Calculated properties

When Dy2O3(110) (Ia-3) covered by IrSi(011) (Pnma) is calculated with r²SCAN+rVV10 with HSE06 band edges (remark: this method failed a lab check: a barrier's change between two metals on one substrate; 4f levels left out), the φBn is 1.62 eV and the φBp is 3.87 eV.
We ran r²SCAN+rVV10 with HSE06 band edges on BiOF(001) (P4/nmm) covered by Bi(0001) (R-3m) (remark: this method failed a lab check: a barrier's change between two metals on one substrate) and found that its φBn is 0.940 eV and its φBp is 3.26 eV.